Relaxed structures from a DFT study of Ge on Si's site at the Si core of the basal 90° Shockley partial in SiC (P63mc)

They can include metastable forms and reference structures, such as a clean host or a free molecule. Learned potentials proposed many of the starting structures, and made any amorphous part.

The defect in the dipole's cell (C448GeSi447), relaxed in r2SCAN:
896
Lattice="19.5527 -20.1928 -1.5565 17.7566 20.1928 1.5522 0 0 12.3107" pbc="T T T"
Si 8.975 -2.386 -0.185
C 8.89 -5.503 -0.063
C 17.581 -17.965 -0.015
Si 19.372 -17.342 -0.009
C 19.456 -15.449 -0.011
Si 15.94 -14.795 -0.012
Si 21.244 -14.823 -0.012
C 15.971 -12.904 -0.012
C 21.284 -12.921 -0.013
Si 14.208 -12.27 -0.013
Si 19.513 -12.287 -0.012
Si 24.853 -12.31 -0.02
C 14.205 -10.397 -0.014
C 19.521 -10.395 -0.012
C 24.865 -10.398 -0.014
Si 12.429 -9.788 -0.015
Si 17.742 -9.765 -0.011
Si 23.084 -9.755 -0.012
Si 28.433 -9.761 -0.016
C 12.412 -7.914 -0.019
C 17.72 -7.872 -0.011
C 23.076 -7.845 -0.009
C 28.442 -7.832 -0.009
Si 8.883 -7.352 -0.035
Si 14.171 -7.281 -0.013
Si 19.49 -7.24 -0.009
Si 24.858 -7.198 -0.008
Si 30.235 -7.207 -0.017
C 14.13 -5.404 -0.009
C 19.436 -5.35 -0.008
C 24.829 -5.286 -0.003
C 30.262 -5.29 -0.021
Si 10.644 -4.886 -0.019
Si 5.409 -4.812 -0.022
Si 15.874 -4.747 -0.007
Si 21.201 -4.706 -0.009
Si 32.083 -4.692 -0.012
Si 26.619 -4.619 0.031
C 10.653 -3.055 -0.009
C 5.491 -2.926 -0.019
C 15.773 -2.856 0.001
C 21.085 -2.811 -0.011
C 32.167 -2.787 -0.017
Si 13.988 -2.253 0.003
Si 3.791 -2.238 0.01
Si 19.265 -2.197 -0.005
Si 24.641 -2.116 0.013
Si 30.378 -2.114 -0.032
C 13.784 -0.366 0.027
C 19.054 -0.312 -0.003
C 36.013 -0.304 -0.006
C 26.564 -2.685 0.092
C 4.056 -0.345 0.071
Si 5.933 0.244 0.122
Si 11.99 0.229 0.071
Si 27.169 0.537 0.373
Si 9.406 0.205 1.201
C 8.072 -3.027 1.362
Si 25.076 0.536 1.405
C 8.968 2.096 1.413
C 20.234 -17.98 1.532
C 22.121 -15.466 1.529
C 16.807 -15.432 1.526
Si 23.92 -14.851 1.521
Si 18.585 -14.808 1.527
C 13.331 -12.87 1.527
C 18.624 -12.912 1.526
C 23.954 -12.939 1.521
Si 16.857 -12.281 1.526
Si 22.179 -12.295 1.525
C 11.549 -10.407 1.526
C 16.86 -10.397 1.526
C 22.191 -10.394 1.527
C 27.54 -10.409 1.523
Si 9.772 -9.805 1.523
Si 15.085 -9.774 1.526
Si 20.408 -9.761 1.528
Si 25.76 -9.754 1.525
C 9.764 -7.941 1.511
C 15.063 -7.891 1.525
C 20.391 -7.861 1.529
C 25.762 -7.832 1.53
Si 11.529 -7.323 1.525
Si 16.824 -7.255 1.529
Si 22.167 -7.225 1.53
Si 27.549 -7.188 1.535
C 6.257 -5.455 1.515
C 11.509 -5.463 1.529
C 16.772 -5.37 1.532
C 22.118 -5.33 1.531
C 27.557 -5.269 1.547
Si 8.03 -4.876 1.457
Si 13.242 -4.786 1.529
Si 18.526 -4.725 1.532
Si 23.892 -4.676 1.534
Si 29.386 -4.658 1.533
C 2.89 -2.871 1.541
C 13.167 -2.895 1.541
C 18.412 -2.832 1.534
C 23.775 -2.781 1.536
C 29.457 -2.762 1.532
Si 6.373 -2.358 1.526
Si 11.396 -2.31 1.526
Si 16.609 -2.216 1.541
Si 21.937 -2.175 1.533
Si 33.118 -2.175 1.527
C 21.691 -0.292 1.531
C 33.361 -0.281 1.5
Si 19.892 0.329 1.54
Si 35.163 0.336 1.524
Si 29.932 0.381 1.514
C 14.381 2.178 1.55
C 19.722 2.221 1.542
C 30.116 2.26 1.5
C 24.898 2.387 1.547
Si 5.183 2.797 1.544
Si 10.752 2.758 1.515
Si 16.152 2.822 1.545
Si 21.466 2.865 1.54
Si 31.872 2.89 1.532
C 5.249 4.698 1.535
C 10.688 4.66 1.53
C 16.067 4.713 1.542
C 21.394 4.75 1.545
C 31.921 4.779 1.542
Si 7.057 5.308 1.508
Si 12.469 5.316 1.539
Si 17.837 5.355 1.542
Si 28.421 5.475 1.541
C 7.078 7.23 1.526
C 12.444 7.227 1.54
C 17.797 7.251 1.543
C 23.118 7.283 1.547
C 28.422 7.335 1.537
Si 10.655 7.854 1.537
Si 16.013 7.87 1.543
Si 21.341 7.888 1.544
Si 26.648 7.921 1.547
C 10.658 9.772 1.542
C 16.007 9.764 1.544
C 21.328 9.765 1.542
C 26.642 9.78 1.538
Si 14.229 10.402 1.544
Si 19.558 10.396 1.543
Si 24.866 10.385 1.54
C 14.252 12.308 1.547
C 19.572 12.287 1.544
C 24.865 12.252 1.535
Si 16.041 12.929 1.546
Si 21.347 12.899 1.542
C 16.097 14.823 1.549
C 21.39 14.781 1.543
Si 17.893 15.449 1.549
Si 27.663 -2.096 1.607
C 11.155 -0.421 1.592
C 1.346 -0.317 1.551
C 16.391 -0.331 1.558
Si 3.153 0.303 1.567
Si 14.569 0.285 1.583
C 3.355 2.194 1.55
Si 26.648 2.988 1.597
C 26.665 4.846 1.574
Si 23.145 5.404 1.551
C 18.006 17.346 1.555
Si 16.258 17.994 1.552
C 28.159 -0.243 1.736
C 6.746 -0.522 1.758
C 8.278 -0.526 2.471
Si 8.809 -2.357 2.905
Si 8.882 -7.339 3.045
C 8.878 -5.479 3.02
Si 10.618 -4.83 3.049
Si 24.682 -2.12 3.045
C 30.818 -0.25 3.016
C 24.408 -0.237 3.002
Si 22.551 0.36 3.05
Si 7.942 2.72 2.971
C 7.955 4.642 3.026
C 17.577 -17.964 3.065
Si 19.369 -17.341 3.068
C 19.453 -15.448 3.066
Si 15.95 -14.782 3.067
Si 21.242 -14.822 3.066
C 15.977 -12.897 3.067
C 21.282 -12.92 3.064
Si 14.21 -12.272 3.069
Si 19.511 -12.287 3.066
Si 24.855 -12.311 3.058
C 14.207 -10.4 3.067
C 19.52 -10.395 3.067
C 24.867 -10.399 3.064
Si 12.432 -9.792 3.064
Si 17.741 -9.766 3.067
Si 23.084 -9.756 3.066
Si 28.433 -9.76 3.064
C 12.418 -7.924 3.059
C 17.719 -7.873 3.068
C 23.076 -7.845 3.068
C 28.442 -7.831 3.074
Si 14.173 -7.282 3.063
Si 19.489 -7.241 3.068
Si 24.859 -7.2 3.068
Si 30.235 -7.207 3.076
C 14.133 -5.405 3.064
C 19.434 -5.352 3.071
C 24.832 -5.29 3.069
C 30.263 -5.29 3.084
Si 5.41 -4.817 3.065
Si 15.874 -4.745 3.07
Si 21.199 -4.708 3.07
Si 32.089 -4.698 3.074
Si 26.622 -4.622 3.076
C 5.497 -2.94 3.073
C 10.575 -2.936 3.056
C 15.77 -2.852 3.078
C 21.079 -2.815 3.071
C 32.184 -2.803 3.079
C 26.572 -2.69 3.079
Si 3.786 -2.248 3.08
Si 13.979 -2.247 3.085
Si 19.262 -2.199 3.074
Si 30.413 -2.115 3.07
C 13.699 -0.365 3.14
C 3.974 -0.349 3.109
C 19.044 -0.315 3.073
C 36.002 -0.302 3.075
Si 5.767 0.241 3.146
Si 0.505 0.321 3.093
Si 17.245 0.312 3.086
Si 32.563 0.36 3.052
C 6.069 2.131 3.067
C 11.662 2.12 3.086
C 17.068 2.205 3.082
C 22.35 2.247 3.082
C 27.465 2.345 3.148
C 32.711 2.255 3.075
Si 2.489 2.831 3.092
Si 13.452 2.783 3.089
Si 18.823 2.844 3.079
Si 24.065 2.93 3.102
Si 34.487 2.871 3.076
Ge 29.282 3.007 3.086
C 13.377 4.681 3.08
C 18.74 4.731 3.081
C 24.029 4.801 3.101
C 29.299 4.925 3.083
Si 9.759 5.279 3.065
Si 15.156 5.335 3.082
Si 20.499 5.374 3.082
Si 25.782 5.446 3.107
Si 31.078 5.452 3.081
C 9.758 7.208 3.075
C 15.122 7.239 3.082
C 20.462 7.263 3.082
C 25.769 7.313 3.091
Si 7.978 7.863 3.069
Si 13.333 7.86 3.081
Si 18.682 7.878 3.082
Si 23.993 7.904 3.086
Si 29.31 7.923 3.082
C 13.332 9.767 3.083
C 18.672 9.765 3.082
C 23.983 9.771 3.08
Si 11.553 10.419 3.081
Si 16.899 10.399 3.082
Si 22.21 10.391 3.081
C 11.569 12.343 3.085
C 16.919 12.297 3.084
C 22.217 12.271 3.08
Si 13.367 12.95 3.084
Si 18.7 12.918 3.084
Si 23.99 12.869 3.073
C 13.413 14.85 3.086
C 18.754 14.808 3.086
Si 20.54 15.428 3.084
Si 15.223 15.466 3.087
C 15.33 17.365 3.088
Si 18.913 17.979 3.094
Si 11.82 0.22 3.187
Si 27.867 0.551 3.447
Si 8.34 0.214 4.293
C 8.058 -3.006 4.496
Si 29.969 0.527 4.482
C 8.796 2.082 4.502
C 20.233 -17.978 4.606
Si 22.039 -17.359 4.61
C 22.12 -15.464 4.603
C 16.806 -15.435 4.606
Si 18.585 -14.809 4.607
Si 23.92 -14.849 4.596
C 13.322 -12.888 4.606
C 18.623 -12.913 4.606
C 23.954 -12.938 4.597
Si 16.857 -12.281 4.607
Si 22.179 -12.295 4.602
C 11.55 -10.406 4.604
C 16.86 -10.397 4.606
C 22.191 -10.394 4.604
C 27.539 -10.41 4.6
Si 9.773 -9.806 4.598
Si 15.085 -9.772 4.605
Si 20.409 -9.761 4.605
Si 25.76 -9.754 4.603
C 9.765 -7.943 4.584
C 15.062 -7.889 4.604
C 20.393 -7.86 4.607
C 25.761 -7.83 4.608
Si 11.528 -7.321 4.589
Si 16.824 -7.255 4.606
Si 22.17 -7.223 4.607
Si 27.544 -7.179 4.613
C 6.258 -5.462 4.597
C 11.507 -5.457 4.582
C 16.771 -5.37 4.609
C 22.125 -5.325 4.609
C 27.534 -5.245 4.626
Si 8.021 -4.867 4.556
Si 13.248 -4.797 4.603
Si 18.526 -4.726 4.61
Si 23.903 -4.669 4.607
Si 29.339 -4.607 4.61
C 2.892 -2.865 4.621
C 13.182 -2.917 4.613
C 18.411 -2.833 4.613
C 23.809 -2.766 4.599
C 29.338 -2.633 4.607
Si 11.415 -2.364 4.626
Si 6.377 -2.299 4.608
Si 16.611 -2.216 4.617
Si 21.949 -2.172 4.603
Si 33.129 -2.176 4.609
C 1.361 -0.317 4.64
C 16.404 -0.331 4.624
C 21.691 -0.293 4.58
C 33.362 -0.283 4.606
Si 14.595 0.287 4.64
Si 19.89 0.328 4.602
Si 35.161 0.337 4.617
Si 25.114 0.385 4.602
C 3.369 2.189 4.634
C 14.397 2.181 4.623
C 19.717 2.22 4.617
C 24.946 2.284 4.638
Si 10.683 2.685 4.598
Si 5.203 2.782 4.627
Si 16.16 2.825 4.621
Si 21.459 2.865 4.618
Si 31.904 2.933 4.625
C 10.655 4.62 4.61
C 5.256 4.688 4.615
C 16.071 4.714 4.62
C 21.391 4.751 4.621
C 26.662 4.833 4.649
C 31.94 4.808 4.618
Si 7.064 5.295 4.588
Si 12.452 5.296 4.616
Si 17.839 5.357 4.62
Si 23.139 5.417 4.627
Si 28.421 5.464 4.638
C 7.08 7.222 4.604
C 12.435 7.216 4.618
C 17.799 7.252 4.621
C 23.114 7.291 4.624
C 28.423 7.328 4.628
Si 10.652 7.855 4.614
Si 16.014 7.87 4.62
Si 21.338 7.891 4.622
Si 26.648 7.92 4.627
C 10.658 9.773 4.619
C 16.007 9.765 4.621
C 21.327 9.767 4.62
C 26.642 9.778 4.616
Si 14.23 10.404 4.621
Si 19.557 10.397 4.621
Si 24.867 10.387 4.617
C 14.252 12.311 4.623
C 19.571 12.287 4.622
C 24.866 12.257 4.612
Si 16.041 12.93 4.623
Si 21.346 12.898 4.62
C 16.097 14.825 4.625
C 21.389 14.779 4.621
Si 17.893 15.451 4.626
C 18.005 17.349 4.632
Si 16.254 17.994 4.629
Si 27.377 -2.069 4.677
C 6.595 -0.402 4.687
Si 3.181 0.298 4.666
C 30.169 2.362 4.672
Si 26.654 2.97 4.681
C 11.025 -0.534 4.836
C 26.887 -0.242 4.804
C 9.483 -0.554 5.512
Si 8.975 -2.386 5.97
C 17.585 -17.966 6.142
Si 19.374 -17.342 6.146
C 19.456 -15.449 6.145
Si 15.939 -14.795 6.144
Si 21.245 -14.823 6.144
C 15.97 -12.905 6.144
C 21.284 -12.921 6.142
Si 14.206 -12.274 6.143
Si 19.513 -12.287 6.143
Si 24.853 -12.31 6.135
C 14.205 -10.4 6.143
C 19.521 -10.395 6.144
C 24.865 -10.398 6.141
Si 12.429 -9.788 6.142
Si 17.743 -9.765 6.144
Si 23.084 -9.756 6.143
Si 28.433 -9.761 6.14
C 12.412 -7.914 6.137
C 17.721 -7.872 6.145
C 23.076 -7.845 6.146
C 28.442 -7.832 6.147
Si 8.883 -7.352 6.12
Si 14.171 -7.281 6.143
Si 19.49 -7.24 6.146
Si 24.858 -7.199 6.147
Si 30.235 -7.207 6.139
C 8.89 -5.503 6.092
C 14.13 -5.404 6.146
C 19.436 -5.35 6.148
C 30.261 -5.29 6.135
Si 10.644 -4.886 6.136
Si 5.409 -4.812 6.134
Si 15.874 -4.747 6.149
Si 21.201 -4.706 6.147
Si 32.083 -4.692 6.144
C 10.653 -3.055 6.146
C 5.492 -2.926 6.136
C 21.085 -2.811 6.145
C 32.166 -2.787 6.139
Si 30.377 -2.114 6.13
C 24.23 -0.263 6.106
C 36.013 -0.304 6.149
C 30.646 -0.227 6.085
Si 22.486 0.35 6.131
Si 32.5 0.368 6.126
C 11.688 2.122 6.141
Si 7.953 2.723 6.09
C 7.958 4.646 6.125
Si 9.759 5.283 6.144
Si 7.978 7.863 6.146
C 24.829 -5.287 6.153
Si 26.618 -4.621 6.188
C 15.773 -2.856 6.156
C 26.563 -2.688 6.25
Si 13.988 -2.253 6.158
Si 3.791 -2.238 6.166
Si 19.265 -2.197 6.15
Si 24.641 -2.117 6.169
C 13.784 -0.366 6.182
C 4.056 -0.345 6.226
C 19.054 -0.312 6.153
Si 11.99 0.229 6.226
Si 0.501 0.323 6.167
Si 17.24 0.311 6.166
C 6.1 2.141 6.183
C 17.066 2.204 6.163
C 22.339 2.246 6.154
C 32.709 2.254 6.16
C 27.512 2.352 6.227
Si 13.464 2.795 6.153
Si 18.823 2.841 6.159
Si 24.058 2.934 6.158
Si 29.268 2.944 6.188
Si 34.488 2.867 6.16
C 13.381 4.688 6.155
C 18.739 4.729 6.16
C 24.025 4.803 6.16
C 29.292 4.82 6.167
Si 15.159 5.339 6.157
Si 20.499 5.373 6.161
Si 25.78 5.442 6.181
Si 31.063 5.426 6.159
C 9.759 7.211 6.152
C 15.123 7.24 6.158
C 20.462 7.262 6.161
C 25.768 7.31 6.167
Si 13.334 7.859 6.156
Si 18.682 7.878 6.16
Si 23.992 7.904 6.163
Si 29.31 7.925 6.161
C 13.334 9.765 6.158
C 18.672 9.765 6.16
C 23.983 9.77 6.157
Si 11.555 10.414 6.159
Si 16.898 10.399 6.16
Si 22.211 10.39 6.158
C 11.575 12.331 6.163
C 16.919 12.298 6.162
C 22.217 12.27 6.158
Si 13.37 12.947 6.164
Si 18.7 12.919 6.161
Si 23.991 12.866 6.153
C 13.419 14.846 6.167
C 18.754 14.809 6.164
Si 20.54 15.43 6.163
Si 15.226 15.465 6.166
C 15.336 17.364 6.169
Si 18.915 17.98 6.174
Si 5.933 0.244 6.277
Si 27.167 0.534 6.528
Si 9.406 0.205 7.356
C 8.072 -3.027 7.517
Si 8.03 -4.876 7.612
Si 25.076 0.534 7.561
C 8.968 2.096 7.568
C 20.236 -17.98 7.688
C 22.121 -15.466 7.684
C 16.807 -15.433 7.682
Si 23.921 -14.851 7.677
Si 18.585 -14.808 7.682
C 13.326 -12.882 7.683
C 18.624 -12.912 7.682
C 23.954 -12.939 7.676
Si 16.857 -12.281 7.681
Si 22.179 -12.295 7.68
C 11.549 -10.409 7.681
C 16.86 -10.397 7.682
C 22.191 -10.394 7.682
C 27.54 -10.409 7.678
Si 9.772 -9.807 7.679
Si 15.085 -9.775 7.682
Si 20.409 -9.761 7.683
Si 25.76 -9.755 7.68
C 9.765 -7.942 7.666
C 15.063 -7.892 7.681
C 20.391 -7.862 7.685
C 25.762 -7.832 7.685
Si 11.529 -7.324 7.681
Si 16.824 -7.256 7.684
Si 22.167 -7.226 7.685
Si 27.549 -7.189 7.69
C 6.257 -5.456 7.671
C 11.509 -5.463 7.684
C 16.772 -5.37 7.687
C 22.118 -5.331 7.687
C 27.557 -5.27 7.703
Si 13.242 -4.786 7.684
Si 18.526 -4.725 7.687
Si 23.891 -4.676 7.689
Si 29.385 -4.659 7.689
C 2.89 -2.871 7.696
C 13.167 -2.895 7.697
C 18.412 -2.832 7.69
C 23.774 -2.782 7.692
C 29.455 -2.762 7.69
Si 6.373 -2.358 7.681
Si 11.396 -2.31 7.681
Si 16.609 -2.216 7.697
Si 21.937 -2.175 7.689
Si 33.119 -2.176 7.683
C 11.155 -0.42 7.747
C 1.347 -0.317 7.705
C 16.391 -0.331 7.713
C 21.69 -0.293 7.687
C 33.364 -0.283 7.656
Si 3.154 0.303 7.722
Si 14.569 0.285 7.738
Si 19.891 0.328 7.696
Si 35.165 0.335 7.679
Si 29.927 0.39 7.681
C 3.355 2.194 7.705
C 14.381 2.178 7.705
C 19.721 2.221 7.698
C 30.084 2.285 7.719
C 24.908 2.386 7.708
Si 5.183 2.797 7.699
Si 10.752 2.758 7.67
Si 16.152 2.822 7.701
Si 21.465 2.865 7.696
Si 31.86 2.893 7.699
C 5.249 4.698 7.69
C 10.688 4.66 7.686
C 16.067 4.713 7.698
C 21.394 4.75 7.701
C 26.664 4.846 7.729
C 31.921 4.779 7.697
Si 7.057 5.308 7.663
Si 12.469 5.316 7.694
Si 17.837 5.355 7.698
Si 23.145 5.404 7.707
Si 28.425 5.458 7.703
C 7.078 7.23 7.682
C 12.444 7.227 7.696
C 17.797 7.251 7.698
C 23.117 7.283 7.703
C 28.425 7.323 7.698
Si 10.655 7.854 7.693
Si 16.012 7.87 7.698
Si 21.341 7.888 7.7
Si 26.65 7.916 7.703
C 10.658 9.772 7.697
C 16.007 9.764 7.699
C 21.328 9.765 7.698
C 26.643 9.777 7.693
Si 14.229 10.402 7.699
Si 19.558 10.396 7.699
Si 24.867 10.384 7.695
C 14.252 12.308 7.702
C 19.572 12.287 7.7
C 24.866 12.251 7.69
Si 16.041 12.929 7.702
Si 21.347 12.899 7.697
C 16.097 14.823 7.704
C 21.39 14.781 7.698
Si 17.893 15.449 7.704
C 18.006 17.346 7.71
Si 16.258 17.994 7.707
Si 27.662 -2.095 7.764
Si 26.66 2.99 7.758
C 6.746 -0.522 7.913
C 28.156 -0.241 7.894
C 8.278 -0.526 8.626
Si 8.809 -2.357 9.061
Si 7.942 2.72 9.127
C 17.581 -17.965 9.218
Si 19.371 -17.341 9.223
C 19.454 -15.448 9.221
Si 15.95 -14.782 9.221
Si 21.242 -14.822 9.221
C 15.977 -12.897 9.222
C 21.283 -12.92 9.219
Si 14.208 -12.276 9.223
Si 19.511 -12.287 9.221
Si 24.855 -12.311 9.213
C 14.207 -10.403 9.221
C 19.52 -10.395 9.222
C 24.867 -10.399 9.219
Si 12.432 -9.792 9.219
Si 17.742 -9.766 9.222
Si 23.084 -9.756 9.221
Si 28.433 -9.761 9.22
C 12.418 -7.924 9.214
C 17.72 -7.874 9.223
C 23.076 -7.845 9.223
C 28.442 -7.832 9.23
Si 8.882 -7.339 9.2
Si 14.173 -7.282 9.218
Si 19.489 -7.241 9.224
Si 24.859 -7.2 9.224
Si 30.235 -7.207 9.231
C 8.878 -5.479 9.175
C 14.133 -5.405 9.219
C 19.434 -5.352 9.226
C 24.831 -5.29 9.225
C 30.264 -5.291 9.24
Si 5.41 -4.818 9.22
Si 10.618 -4.83 9.204
Si 15.874 -4.745 9.226
Si 21.199 -4.708 9.226
Si 32.089 -4.699 9.23
Si 26.622 -4.622 9.232
C 5.497 -2.94 9.228
C 10.575 -2.936 9.211
C 15.77 -2.852 9.233
C 21.079 -2.816 9.226
C 32.185 -2.804 9.234
C 26.571 -2.689 9.235
Si 3.786 -2.248 9.235
Si 13.979 -2.247 9.24
Si 19.262 -2.199 9.23
Si 24.682 -2.12 9.2
Si 30.414 -2.115 9.225
C 19.044 -0.315 9.228
C 30.822 -0.252 9.169
C 36.004 -0.303 9.23
C 24.408 -0.238 9.157
Si 0.507 0.321 9.248
Si 17.245 0.312 9.241
Si 22.552 0.36 9.205
Si 32.566 0.359 9.207
C 6.069 2.131 9.222
C 11.662 2.12 9.241
C 17.068 2.205 9.237
C 22.351 2.247 9.237
C 32.714 2.254 9.23
Si 2.49 2.831 9.248
Si 13.452 2.783 9.245
Si 18.822 2.844 9.234
Si 34.489 2.87 9.231
Si 29.277 2.997 9.247
C 7.954 4.642 9.181
C 13.376 4.681 9.236
C 18.739 4.731 9.236
C 29.299 4.85 9.237
Si 9.759 5.279 9.22
Si 15.156 5.335 9.237
Si 20.499 5.374 9.238
Si 31.07 5.436 9.236
C 9.758 7.208 9.23
C 15.122 7.239 9.237
C 20.462 7.263 9.238
C 25.769 7.311 9.246
Si 7.978 7.863 9.225
Si 13.333 7.86 9.237
Si 18.682 7.878 9.237
Si 23.993 7.904 9.241
Si 29.31 7.92 9.237
C 13.332 9.767 9.238
C 18.672 9.765 9.237
C 23.983 9.771 9.235
Si 11.553 10.418 9.237
Si 16.898 10.399 9.238
Si 22.211 10.391 9.236
C 11.569 12.342 9.24
C 16.919 12.297 9.24
C 22.217 12.271 9.235
Si 13.367 12.95 9.239
Si 18.7 12.918 9.239
Si 23.99 12.869 9.229
C 13.413 14.85 9.241
C 18.754 14.808 9.242
Si 20.54 15.428 9.24
Si 15.224 15.466 9.242
C 15.331 17.364 9.244
Si 18.913 17.979 9.25
C 13.698 -0.365 9.295
C 3.974 -0.349 9.265
Si 5.767 0.241 9.301
Si 11.82 0.22 9.342
C 27.526 2.376 9.304
Si 24.068 2.93 9.257
C 24.029 4.801 9.256
Si 25.781 5.445 9.262
Si 27.875 0.563 9.599
Si 8.34 0.214 10.448
Si 29.972 0.537 10.625
C 9.765 -7.943 10.739
Si 11.528 -7.321 10.744
C 11.507 -5.457 10.737
Si 8.021 -4.867 10.711
C 8.058 -3.006 10.651
C 21.691 -0.293 10.736
C 8.796 2.082 10.658
Si 7.064 5.295 10.743
C 20.233 -17.978 10.762
Si 22.039 -17.359 10.766
C 22.12 -15.464 10.758
C 16.806 -15.434 10.76
Si 18.585 -14.809 10.761
Si 23.92 -14.849 10.752
C 13.322 -12.887 10.762
C 18.624 -12.913 10.761
C 23.954 -12.938 10.752
Si 16.857 -12.28 10.761
Si 22.179 -12.295 10.757
C 11.55 -10.406 10.757
C 16.86 -10.397 10.761
C 22.191 -10.394 10.76
C 27.539 -10.41 10.755
Si 9.773 -9.806 10.753
Si 15.085 -9.772 10.759
Si 20.409 -9.761 10.761
Si 25.76 -9.754 10.758
C 15.062 -7.889 10.759
C 20.393 -7.86 10.762
C 25.761 -7.83 10.763
Si 16.824 -7.255 10.761
Si 22.17 -7.223 10.762
Si 27.544 -7.179 10.769
C 6.257 -5.462 10.752
C 16.771 -5.37 10.764
C 22.125 -5.325 10.764
C 27.535 -5.245 10.781
Si 13.248 -4.797 10.758
Si 18.526 -4.726 10.765
Si 23.903 -4.669 10.762
Si 29.339 -4.607 10.764
C 2.893 -2.865 10.776
C 13.182 -2.917 10.768
C 18.41 -2.833 10.768
C 23.809 -2.766 10.755
C 29.337 -2.634 10.76
Si 11.415 -2.364 10.781
Si 6.377 -2.299 10.764
Si 16.611 -2.216 10.772
Si 21.949 -2.173 10.758
Si 33.13 -2.177 10.764
Si 27.379 -2.065 10.83
C 6.594 -0.402 10.843
C 1.362 -0.317 10.796
C 16.404 -0.331 10.779
C 33.365 -0.284 10.76
Si 3.181 0.298 10.822
Si 14.594 0.287 10.796
Si 19.89 0.328 10.757
Si 35.163 0.336 10.771
Si 25.117 0.387 10.756
C 3.369 2.189 10.79
C 14.396 2.181 10.778
C 19.717 2.22 10.771
C 24.955 2.285 10.788
C 30.144 2.388 10.768
Si 10.683 2.685 10.754
Si 5.203 2.783 10.783
Si 16.16 2.825 10.776
Si 21.458 2.865 10.772
Si 31.895 2.936 10.77
Si 26.666 2.973 10.831
C 10.655 4.62 10.765
C 5.257 4.688 10.77
C 16.071 4.714 10.775
C 21.391 4.751 10.776
C 26.661 4.834 10.804
C 31.941 4.809 10.773
Si 12.452 5.296 10.771
Si 17.839 5.357 10.775
Si 23.138 5.417 10.782
Si 28.425 5.448 10.786
C 7.08 7.222 10.759
C 12.435 7.216 10.773
C 17.799 7.252 10.776
C 23.113 7.291 10.779
C 28.425 7.316 10.778
Si 10.652 7.855 10.77
Si 16.014 7.87 10.775
Si 21.338 7.891 10.777
Si 26.65 7.915 10.781
C 10.658 9.772 10.774
C 16.007 9.765 10.776
C 21.327 9.768 10.775
C 26.643 9.775 10.771
Si 14.23 10.404 10.776
Si 19.557 10.397 10.776
Si 24.868 10.385 10.772
C 14.252 12.311 10.778
C 19.571 12.287 10.777
C 24.867 12.255 10.767
Si 16.041 12.93 10.778
Si 21.346 12.898 10.775
C 16.097 14.824 10.78
C 21.389 14.779 10.776
Si 17.893 15.451 10.781
C 18.006 17.349 10.787
Si 16.255 17.994 10.785
C 11.025 -0.534 10.991
C 26.893 -0.233 10.955
C 9.483 -0.554 11.668
C 30.648 -0.227 12.227
Si 7.953 2.723 12.246
C 24.232 -0.261 12.26
Si 0.501 0.323 12.322
Si 17.24 0.311 12.321
Si 22.487 0.351 12.285
Si 32.501 0.369 12.277
C 6.1 2.141 12.339
C 11.688 2.122 12.297
C 17.066 2.204 12.318
C 22.34 2.246 12.305
C 32.71 2.255 12.302
Si 13.464 2.795 12.308
Si 18.823 2.841 12.314
Si 24.058 2.935 12.307
Si 29.27 2.945 12.314
Si 34.488 2.867 12.309
C 7.958 4.646 12.281
C 13.381 4.688 12.311
C 18.739 4.729 12.315
C 24.025 4.804 12.313
C 29.293 4.82 12.324
Si 9.759 5.283 12.3
Si 15.159 5.339 12.312
Si 20.499 5.373 12.316
Si 25.78 5.443 12.336
Si 31.063 5.426 12.314
C 9.759 7.211 12.307
C 15.123 7.24 12.313
C 20.462 7.262 12.316
C 25.768 7.31 12.322
Si 7.978 7.863 12.302
Si 13.334 7.859 12.311
Si 18.682 7.878 12.315
Si 23.992 7.904 12.318
Si 29.31 7.925 12.312
C 13.334 9.765 12.313
C 18.672 9.765 12.315
C 23.983 9.771 12.312
Si 11.556 10.414 12.314
Si 16.898 10.399 12.316
Si 22.211 10.39 12.314
C 11.575 12.331 12.318
C 16.919 12.297 12.317
C 22.217 12.27 12.313
Si 13.37 12.947 12.319
Si 18.7 12.918 12.317
Si 23.991 12.866 12.308
C 13.419 14.846 12.322
C 18.754 14.809 12.319
Si 20.54 15.43 12.318
Si 15.227 15.465 12.321
C 15.337 17.363 12.324
Si 18.915 17.98 12.33
C 27.514 2.354 12.383
